{"formula": "the reaction Co(cyclo[CCHCHCHCH])* → Co* + cyclo[CCHCHCHCH]* on Co/Si-terminated CoSi(100) precovered with 15.4 Si per nm²", "case": "1.17 nm² cell", "xc": "harmonic transition-state theory on rev-vdW-DF2", "remark": "this method missed its lab check on clean surfaces' barriers; the surface itself rearranges; the layer rearranges into a higher form than its reference, and a lower one may exist; the barrier may be too high, as the path starts above the reactants' lowest state; the saddle has no imaginary mode on a rigid slab", "lg(k_rev/s⁻¹) at 300 °C, site-normalised, unit coverages": -7.2}
{"formula": "reaction Rh(MeCp)(chd)* + O* → Rh(MeCp)* + cyclo[CH(O)CHCH2CH2CHCH]* on Rh(211)", "case": "chd: 1,3-cyclohexadiene", "xc": "harmonic transition-state theory on optB88-vdW//rev-vdW-DF2", "remark": "the same calculation in rev-vdW-DF2 missed its lab check on barriers; the barrier may be too low, as DFT didn't follow the whole path; DFT didn't follow the whole path", "lg(k_rev/s⁻¹) at 300 °C, site-normalised, unit coverages": -5.7}
{"formula": "the reaction Rh(CH3CH(CH2)CH3)F5* → Rh(CH3C(CH2)CH3)F5* + H* on Al/Rh-terminated RhAl(110)", "xc": "harmonic transition-state theory on RPBE//rev-vdW-DF2", "remark": "only an estimate, as no saddle converged; a reactant or product has no intact minimum", "lg(k_rev/s⁻¹) at 300 °C, site-normalised, unit coverages": 0.1}
{"formula": "cleavage of hydrogen from surface-bound CH₃CHC, with CH₂CHC and H both staying adsorbed, on tetragonal MoSi₂(112) terminated by silicon", "xc": "harmonic transition-state theory on rev-vdW-DF2", "remark": "this method missed its lab check on barriers", "lg(k_rev/s⁻¹) at 300 °C, site-normalised, unit coverages": 3.8}
{"formula": "Langmuir–Hinshelwood reaction between N₂H₄* and Cl* giving NH₂NH* and HCl* on Mo/N-terminated beta-Mo₂N(001)", "xc": "harmonic transition-state theory on optB88-vdW//rev-vdW-DF2", "remark": "the same calculation in rev-vdW-DF2 missed its lab check on barriers; no saddle, and the path may rise further", "lg(k_rev/s⁻¹) at 300 °C, site-normalised, unit coverages": 11.5}
{"formula": "Langmuir-Hinshelwood step hfac* + CH₃CH₂OH* → Hhfac* + CH₃CH₂O* on Ru(0001)", "case": "Hhfac: hexafluoroacetylacetone (enol), hfac: hexafluoroacetylacetonate", "xc": "harmonic transition-state theory on rev-vdW-DF2", "remark": "this method missed its lab check on barriers; no saddle was found on the path", "lg(k_rev/s⁻¹) at 300 °C, site-normalised, unit coverages": 10.2}
{"formula": "Nb(CH₃)* → Nb* + CH₃* step on silicon-terminated NbSi₂(101̄2)", "xc": "harmonic transition-state theory on optB88-vdW//rev-vdW-DF2", "remark": "the same calculation in rev-vdW-DF2 missed its lab check on barriers; the surface itself rearranges; the saddle has no imaginary mode on a rigid slab; an earlier saddle may be higher; the saddle is mainly another motion than the bond's breaking", "lg(k_rev/s⁻¹) at 300 °C, site-normalised, unit coverages": 8.2}
{"formula": "the reaction H2* → 2 H* on Mo(110) precovered with 4.5 N(CH3)2 per nm²", "case": "1.12 nm² cell", "xc": "harmonic transition-state theory on r2SCAN+rVV10//rev-vdW-DF2", "remark": "the same calculation in rev-vdW-DF2 missed its lab check on clean surfaces' barriers; the layer rearranges into a higher form than its reference, and a lower one may exist; no saddle, as the path falls straight to the products", "lg(k_rev/s⁻¹) at 300 °C, site-normalised, unit coverages": 1.1, "log₁₀ of the reaction probability per gas-surface collision at 300 °C, without blocking by the layer": -0.2}
{"formula": "SiBr* decomposition to Br* and Si* over the silicon-terminated (111) facet of C54 TiSi₂", "xc": "harmonic transition-state theory on RPBE//rev-vdW-DF2", "remark": "the surface itself rearranges", "lg(k_rev/s⁻¹) at 300 °C, site-normalised, unit coverages": 9.4}
{"formula": "loss of one H atom from adsorbed AlHF to the Al/Co-terminated CoAl(110) surface, leaving AlF* and H*", "xc": "harmonic transition-state theory on optB88-vdW//rev-vdW-DF2", "remark": "the same calculation in rev-vdW-DF2 missed its lab check on barriers", "lg(k_rev/s⁻¹) at 300 °C, site-normalised, unit coverages": 11.7}
{"formula": "reaction Cu(CH3)* + H* → Cu* + CH4* on Al-terminated θ-CuAl2(001)", "xc": "harmonic transition-state theory on r2SCAN+rVV10//rev-vdW-DF2", "remark": "the same calculation in rev-vdW-DF2 missed its lab check on barriers; the surface itself rearranges; the saddle is only one stage's, and another may be higher; DFT didn't follow the whole path", "lg(k_rev/s⁻¹) at 300 °C, site-normalised, unit coverages": 2.3}
{"formula": "the reaction Si2H6* + Cl* → SiH3SiH2* + HCl* on Cu(111)", "xc": "harmonic transition-state theory on RPBE//rev-vdW-DF2", "lg(k_rev/s⁻¹) at 300 °C, site-normalised, unit coverages": 8.4}
{"formula": "Al(CH₃)₂Cl₂* + TaCl₄* → Ta(CH₃)Cl₄* + Al(CH₃)Cl₂* on Al₃Ta(110) (Al termination)", "xc": "harmonic transition-state theory on optB88-vdW//rev-vdW-DF2", "remark": "the same calculation in rev-vdW-DF2 missed its lab check on barriers; the saddle is only one stage's, and another may be higher; DFT didn't follow the whole path; further bonds break past the saddle", "lg(k_rev/s⁻¹) at 300 °C, site-normalised, unit coverages": -3.5}
{"formula": "elementary step SiHI₂* + * → SiHI* + I* on TaSi₂(101̄2) with Si termination", "xc": "harmonic transition-state theory on rev-vdW-DF2", "remark": "this method missed its lab check on barriers; the surface itself rearranges; no saddle, as the path falls straight to the products", "lg(k_rev/s⁻¹) at 300 °C, site-normalised, unit coverages": 4.6}
{"formula": "formation of NH* and OH* from NH₂* and O* on Ni-terminated δ-Ni₂Si(100), axes chosen so that b < a < c", "xc": "harmonic transition-state theory on rev-vdW-DF2", "remark": "this method missed its lab check on barriers", "lg(k_rev/s⁻¹) at 300 °C, site-normalised, unit coverages": 10.8}
{"formula": "reaction Ru(acac)2(CO)2* → Ru(acac)(CO)2* + acac* on Ru/Si-terminated CsCl-type RuSi(110)", "case": "acac: acetylacetonate", "xc": "harmonic transition-state theory on RPBE//rev-vdW-DF2", "remark": "DFT didn't follow the whole path", "lg(k_rev/s⁻¹) at 300 °C, site-normalised, unit coverages": -6.2, "log₁₀ of the surface reaction probability per collision from the gas phase at 300 °C": -31.7}
{"formula": "Al(C₂H₅)₂* + TiI₄* ⟶ Al(C₂H₅)₂I* + TiI₃* step at the Al-terminated γ-TiAl (110) slab", "xc": "harmonic transition-state theory on optB88-vdW//rev-vdW-DF2", "remark": "the same calculation in rev-vdW-DF2 missed its lab check on barriers; the saddle has no imaginary mode on a rigid slab; the program warned about an electronic state; close to its periodic image, so may depend on the cell's size; a reactant or product has no intact minimum", "lg(k_rev/s⁻¹) at 300 °C, site-normalised, unit coverages": 12.6}
{"formula": "the reaction CH3NCH2* → CH2NCH2* + H* on Si-terminated tetragonal WSi2(112)", "xc": "harmonic transition-state theory on rev-vdW-DF2", "remark": "this method missed its lab check on barriers", "lg(k_rev/s⁻¹) at 300 °C, site-normalised, unit coverages": 2.7, "log₁₀ of the surface reaction probability per collision from the gas phase at 300 °C": 0.0}
{"formula": "Co(CO)₃(NO)* + O* → Co(CO)₂(NO)* + CO₂* step on the (0001) surface of Co", "xc": "harmonic transition-state theory on optB88-vdW//rev-vdW-DF2", "remark": "the same calculation in rev-vdW-DF2 missed its lab check on barriers; only an estimate, as no saddle converged", "lg(k_rev/s⁻¹) at 300 °C, site-normalised, unit coverages": 5.5}
{"formula": "the reaction CHCHC* → CHCC* + H* on Sc/Si-terminated ScSi(010) (axes c < a < b)", "xc": "harmonic transition-state theory on rev-vdW-DF2", "remark": "this method missed its lab check on barriers; the program warned about an electronic state", "lg(k_rev/s⁻¹) at 300 °C, site-normalised, unit coverages": 2.3}
{"formula": "scission of SiHI* into SiI* and H* on the (011) face of IrSi terminated by Si (axes b < a < c)", "xc": "harmonic transition-state theory on r2SCAN+rVV10//rev-vdW-DF2", "remark": "the same calculation in rev-vdW-DF2 missed its lab check on barriers; an adsorbate has partly split; the saddle has no imaginary mode on a rigid slab", "lg(k_rev/s⁻¹) at 300 °C, site-normalised, unit coverages": 9.3}
{"formula": "reaction Ir(MeCp)(chd)* → Ir(chd)* + (MeCp)* on Ir(111)", "case": "chd: 1,3-cyclohexadiene", "xc": "harmonic transition-state theory on RPBE//rev-vdW-DF2", "remark": "the path may rise further; only an estimate, as no saddle converged", "lg(k_rev/s⁻¹) at 300 °C, site-normalised, unit coverages": -15.3, "log₁₀ of the surface reaction probability per collision from the gas phase at 300 °C": -19.1}
{"formula": "bond scission of adsorbed WOBr₃ that gives WOBr₂* and Br* on tungsten (110)", "xc": "harmonic transition-state theory on RPBE//rev-vdW-DF2", "remark": "the barrier may be too low, as DFT didn't follow the whole path; the path may not begin at the reactant's pose; DFT didn't follow the whole path", "lg(k_rev/s⁻¹) at 300 °C, site-normalised, unit coverages": 7.9}
{"formula": "step in which adsorbed Al(CH₃)₃ and adsorbed ScCl₃ react to give adsorbed Al(CH₃)₃Cl and adsorbed ScCl₂ on Al/Sc-terminated Al₃Sc(111)", "xc": "harmonic transition-state theory on RPBE//rev-vdW-DF2", "remark": "an adsorbate has partly split; a lower minimum than the products' lies just after the saddle; only an estimate, as no saddle converged", "lg(k_rev/s⁻¹) at 300 °C, site-normalised, unit coverages": 10.7}
{"formula": "surface step SiH₄* + Cl* ⟶ SiH₃* + HCl* on CoSi₂(111) terminated by Si", "xc": "harmonic transition-state theory on r2SCAN+rVV10//rev-vdW-DF2", "remark": "the same calculation in rev-vdW-DF2 missed its lab check on barriers; only an estimate, as no saddle converged", "lg(k_rev/s⁻¹) at 300 °C, site-normalised, unit coverages": 8.6}
{"formula": "transfer of one Cl atom from SiCl₃N(C(CH₃)(NCH(CH₃)₂))(CH(CH₃)₂)* to the Si-terminated NiSi₂(111) surface, leaving SiCl₂N(C(CH₃)(NCH(CH₃)₂))(CH(CH₃)₂)*", "xc": "harmonic transition-state theory on r2SCAN+rVV10//rev-vdW-DF2", "remark": "the same calculation in rev-vdW-DF2 missed its lab check on barriers; the saddle is mainly another motion than the bond's breaking", "lg(k_rev/s⁻¹) at 300 °C, site-normalised, unit coverages": -5.5, "log₁₀ of the surface reaction probability per collision from the gas phase at 300 °C": -9.8}
{"formula": "the reaction CH3C* → CH3* + C* on Ni/Si-terminated NiSi(111)", "xc": "harmonic transition-state theory on r2SCAN+rVV10//rev-vdW-DF2", "remark": "the same calculation in rev-vdW-DF2 missed its lab check on barriers; the surface itself rearranges", "lg(k_rev/s⁻¹) at 300 °C, site-normalised, unit coverages": -9.8}
{"formula": "Ta(CH₃)₂(NH)Cl₂(ads) → Ta(CH₃)(NH)Cl₂(ads) + CH₃(ads) on ε-TaN(101̄1) (N termination)", "xc": "harmonic transition-state theory on RPBE//rev-vdW-DF2", "remark": "a reactant or product has no intact minimum", "lg(k_rev/s⁻¹) at 300 °C, site-normalised, unit coverages": -7.3}
{"formula": "reaction TiI(a) → Ti(a) + I(a) on Ti₅Si₃(0001) with a mixed Si/Ti termination", "xc": "harmonic transition-state theory on optB88-vdW//rev-vdW-DF2", "remark": "the same calculation in rev-vdW-DF2 missed its lab check on barriers; the program warned about an electronic state; the saddle has no imaginary mode on a rigid slab", "lg(k_rev/s⁻¹) at 300 °C, site-normalised, unit coverages": 8.5}
{"formula": "reaction NH* + O* → OH* + N* on Si-terminated MnP-type RhSi(011) (axes b < a < c)", "xc": "harmonic transition-state theory on rev-vdW-DF2", "remark": "this method missed its lab check on barriers", "lg(k_rev/s⁻¹) at 300 °C, site-normalised, unit coverages": 8.3}
{"formula": "the reaction Al(C2H5)2* + TiCpCl3* → Al(C2H5)2Cl* + TiCpCl2* on Al-terminated Al3Ti(110)", "xc": "harmonic transition-state theory on rev-vdW-DF2", "remark": "this method missed its lab check on barriers", "lg(k_rev/s⁻¹) at 300 °C, site-normalised, unit coverages": 5.1}
{"formula": "Al(C₂H₅)₃Cl* + RuCl(CO)₃* → Al(C₂H₅)₂Cl* + Ru(C₂H₅)Cl(CO)₃* on RuAl(100) (Al termination)", "xc": "harmonic transition-state theory on rev-vdW-DF2", "remark": "this method missed its lab check on barriers; the barrier may be too low, as DFT didn't follow the whole path; the barrier may be far too high, as the path may not begin at the reactant's lowest pose; an earlier saddle may be higher", "lg(k_rev/s⁻¹) at 300 °C, site-normalised, unit coverages": -2.9}